With r2SCAN+U, we obtain for tetragonal CrHfF6 (I4/mmm) a crystal density of 4.13 g/cm³ and a ΔE vs. competing phases of 34 meV per atom.
With DFT (r2SCAN), we obtain for tetragonal BaCrS2 (P4/nmm) a crystal density of 4.32 g/cm³, a ΔE vs. competing phases of 14 meV per atom, a crystal binding energy relative to isolated atoms of 4.52 eV per atom and an electronic density of states at the Fermi level N(EF) of 0.09 per eV per atom.